{"formula": "AlN (P63mc) with Se on 6.25% of the N sites (3.0×10²¹ cm⁻³)", "case": "periodic array of neutral dopants, at the undoped r2SCAN lattice, no spin-orbit coupling", "xc": "DFT (r2SCAN)", "remark": "not checked against measurements; the structure may be peculiar to so small a cell", "magnetic moment per dopant [μB]": 1, "magnetic moment on Se [μB]": 0.00, "magnetic moment on Se's neighbors [μB]": 0.23}
{"formula": "a shorted capacitor of wurtzite Zn0.67Mg0.33O (0001) between Si-ended NiSi2(111) electrodes", "case": "8 cation planes thick, ordered alloy with zigzag chains of the rarer cation, fluorite-type NiSi2 strained to fit the film, abrupt single-domain model, at the interface that the polarization points away from", "xc": "r2SCAN+rVV10", "remark": "not checked against measurements", "distance from the film's outermost cations to the electrode's first plane [Å]": 2.39, "buckling of the electrode's first plane [Å]": 0.15, "Bader charge of the nearer half of the electrode [e/nm²]": 4.49, "mean Bader charge of the film's outermost O [e]": -1.51, "greatest height of the film's O beyond its outermost cations [Å]": 0.74}
{"formula": "indium zinc oxide (amorphous, 5 In per 1 Zn)", "case": "In atom (bonded to 5 O; 3.49 Å from the defect) at interstitial H (charge -1; as H on metal; nearest metals In at 1.9 Å, In at 1.9 Å, In at 3.2 Å, In at 3.2 Å and In at 3.5 Å)", "xc": "DFT (r2SCAN)", "remark": "such values missed their lab check, which had only other elements; a learned potential made the glass; usually not the lowest form at this charge; includes a lasting rearrangement of the glass", "quadrupole coupling C_Q of ¹¹⁵In [MHz]": -296, "field-gradient asymmetry η": 0.62}
{"formula": "(100) slab of the tetragonal P42/nmc polymorph of Hf0.5Zr0.5O2 between short-circuited Pt(110) capacitor plates", "case": "8 cation planes thick, ordered alloy, clamped to the polar phase's lattice, pseudocubic indices, fourfold axis in the plane along the polar phase's long axis, fcc Pt strained to fit the film, abrupt single-domain model", "xc": "TASK on r2SCAN+rVV10 geometries", "remark": "not checked against measurements; the electrode is strained by up to 5.7%; an electrode reconstructed", "out-of-plane electric field in the film (magnitude) [MV/cm]": 0.2}
{"formula": "GB diffusion of Ru in bcc Mo (along the Σ5(310)[001] STGB)", "xc": "DFT (PBEsol)", "remark": "the same calculation in r2SCAN missed its lab check", "segregation energy from its most stable site in bulk Mo (negative if bound) [eV]": -0.66}
{"formula": "wet-etch step in which aqueous OH⁻ and N(CH3)4⁺ together break the Ge-Si bond of the SiGe model GeH2(OH)-SiH3", "case": "associative mechanism, 3 additional explicit waters, preformed etchant complex at 1 mol/L", "xc": "ωB97M-V/SMD//B3LYP-D4", "remark": "this method missed its lab check", "electronic energy of the product complex relative to the separated reactants [kJ/mol]": -65.6}
{"formula": "aqueous [Ag(C2H3O2)(OH)]⁻", "case": "linear, singlet, ligand bound by 1 carboxyl O; ligand, in any protonation state: acetate", "xc": "ωB97M-V/SMD//B3LYP-D4 with no outer waters", "HOMO energy [eV]": -9.068, "LUMO energy (may be a diffuse state) [eV]": 0.802, "continuum solvation energy [kJ/mol]": -263.8, "dipole moment (about the center of mass) [D]": 6.36}
{"formula": "Ge dangling bond (backed by two Si and one Ge) with N in place of the Ge near the interface of SiO2 on relaxed Si0.5Ge0.5(001)", "case": "0.9 Å from interface 1 on the Si0.5Ge0.5 side", "xc": "hybrid DFT (HSE06)", "remark": "one site in one model", "net spin moment (charge state -2) [μB]": 0.00, "length of the N atom's shortest bond, to Si (charge state -2) [Å]": 1.633, "intrinsic atomic orbital (IAO) charge of the N atom (charge state -2) [e]": -1.15}